Calculated properties

crystal & case & theory & remark & result \\
\hline
SiH$_3$Cl(a) → SiH$_3$(a) + Cl(a) on Si-terminated CoSi$_2$(111) predosed to a coverage of 5.4 Co atoms/nm² & 1.12 nm² cell & harmonic transition-state theory on r2SCAN+rVV10//rev-vdW-DF2 & the same calculation in rev-vdW-DF2 missed its lab check on clean surfaces' barriers; the barrier may be too low, as DFT didn't follow the whole path & log10 of the reactive sticking coefficient at 300 °C 0.0 \\
the reaction HCOOH* → HCO* + OH* on Ru(0001) precovered with 1.3 hfac per nm² & 1.59 nm² cell, hfac: hexafluoroacetylacetonate & harmonic transition-state theory on optB88-vdW//rev-vdW-DF2 & the same calculation in rev-vdW-DF2 missed its lab check on clean surfaces' barriers; any barrier to entering the layer is left out & log10 of the reactive sticking probability at 300 °C, assuming no blocking by the layer 0.0 \\
conversion of surface-bound HCOOH to surface-bound COOH and one H adatom on Rh(111) with acac preadsorbed at an areal density of 1.3 nm⁻² & 1.57 nm² cell, acac: acetylacetonate & harmonic transition-state theory on RPBE//rev-vdW-DF2 & any barrier to entering the layer is left out & log10 of the reactive sticking probability at 300 °C, assuming no blocking by the layer -10.0 \\
reaction NiCp(NO)* → Ni(NO)* + (Cp)* on Ni-terminated δ-Ni2Si(100) (axes b < a < c) precovered with 3.8 Cl per nm² & 1.05 nm² cell & harmonic transition-state theory on optB88-vdW//rev-vdW-DF2 & the same calculation in rev-vdW-DF2 missed its lab check on clean surfaces' barriers; the barrier may be too high, as the path starts above the reactants' lowest state; the layer rearranges into a higher form than its reference, and a lower one may exist; may be too fast, as any rise to the separated fragments isn't counted & log10 of the reactive sticking probability at 300 °C, assuming no blocking by the layer 0.0 \\
reaction SiH3N(CH3)2* → N(CH3)2* + SiH3* on Si-terminated MnP-type RhSi(011) (axes b < a < c) precovered with 3.8 CH2CHCH2 per nm² & 1.58 nm² cell & harmonic transition-state theory on rev-vdW-DF2 & this method missed its lab check on clean surfaces' barriers; the layer has a lower arrangement that the search missed; the layer rearranges into a higher form than its reference, and a lower one may exist; any barrier to entering the layer is left out; only an estimate, as no saddle converged; may be too fast, as any rise to the separated fragments isn't counted & log10 of the reactive sticking probability at 300 °C, assuming no blocking by the layer -1.8 \\
the reaction Ti(N(CH3)2)3(Cp)* → Ti(CH3NCH2)(N(CH3)2)2(Cp)* + H* on Si-terminated C54-TiSi2(111) precovered with 17.6 Ti per nm² & 1.82 nm² cell & harmonic transition-state theory on rev-vdW-DF2 & this method missed its lab check on clean surfaces' barriers; the program warned about an electronic state; may be too fast, as any rise to the separated fragments isn't counted & log10 of the reactive sticking coefficient at 300 °C 0.0 \\
MoCl$_5$(a) → MoCl$_4$(a) + Cl(a) on Si-terminated Mo$_3$Si(110) predosed to a coverage of 14.8 H atoms/nm² & 1.35 nm² cell & harmonic transition-state theory on RPBE//rev-vdW-DF2 & the layer rearranges into a higher form than its reference, and a lower one may exist; a lower path, on which other bonds change too, may exist; any barrier to entering the layer is left out; may be too fast, as any rise to the separated fragments isn't counted & log10 of the reactive sticking probability at 300 °C, assuming no blocking by the layer 0.0 \\
reaction Mo(CH2CHCH2)Cp(CO)2* → Mo(CH2CHCH)Cp(CO)2* + H* on Mo(110) precovered with 9.1 CO per nm² & 1.75 nm² cell & harmonic transition-state theory on optB88-vdW//rev-vdW-DF2 & the same calculation in rev-vdW-DF2 missed its lab check on clean surfaces' barriers; any barrier to entering the layer is left out; may be too fast, as any rise to the separated fragments isn't counted & log10 of the reactive sticking probability at 300 °C, assuming no blocking by the layer 0.0 \\